DFT results

compound  symmetry  method  static dielectric constant
KPaO3  Pnma  r²SCAN+rVV10  17.3
Ba3Al2N4  Pnna  r2SCAN  28.7
SnPaN3  R3c  r2SCAN  31.4
GaZnON  Pmn2_1  r²SCAN+rVV10  9.5